{"formula": "Mg4RhAu2Ag", "sg": "R-3m, rhombohedral", "case": "(11-20) surface plane, d_slab = 4.5 Å", "xc": "DFT (r2SCAN)", "theoretical Eg [eV]": 0.0}
{"formula": "Ti4AgC3", "sg": "P6_3/mmc, hexagonal", "xc": "DFT-PBEsol", "compression modulus [GPa]": 175}
{"formula": "Pd3AgCuAu3In4", "sg": "P3m1, trigonal", "xc": "SevenNet-0 (machine-learned potential)", "formation energy from the elements [eV atom⁻¹]": -0.2}
{"formula": "Ir2Pt2Cu3", "sg": "P-1, triclinic", "xc": "r²SCAN+rVV10", "theoretical Eg [eV]": 0.0}
{"formula": "Zr5Pb3", "sg": "P6_3/mcm, hexagonal", "case": "neutral hydrogen in an interstitial position, cell size N_atoms = 32", "xc": "DFT-PBEsol", "DOS near EF (about ±0.4 eV) [states/eV per atom]": 0.759}
{"formula": "Nb6RhAu", "sg": "Pm-3, cubic", "case": "hafnium at the niobium position, sublattice concentration 1/24", "xc": "r²SCAN+SOC", "remark": "doubtful: it includes the strain energy of another functional's geometry", "substitutional energy [eV]": -0.3}
{"formula": "Zn3CuO4", "sg": "Pm-3m, cubic", "xc": "DFT-PBEsol", "DOS near EF (about ±0.4 eV) [states/eV per atom]": 0.188, "isotropic shear modulus μ (Hill approximation) [GPa]": 63.99, "E_VRH [GPa]": 172.8, "Poisson's ratio (Voigt–Reuss–Hill average)": 0.350, "vL (polycrystal) [km/s]": 6.298, "aggregate shear-wave velocity VS [km/s]": 3.024}
{"formula": "Cs2Rb2OAt2", "sg": "I4/mmm, tetragonal", "case": "(100) surface plane, d_slab = 8.5 Å", "xc": "DFT (LDA)", "theoretical direct band gap [eV]": 0.305}